First-principles data

Q: What does DFT-PBEsol give for CsRbMnH6 (F-43m, #216)?
A: The net magnetic moment is 0.33 μB/atom.

Task: estimate the MACE-MPA-0 (machine-learned potential) result for NiGeC (F-43m, #216).
Answer: formation energy 0.93 eV/atom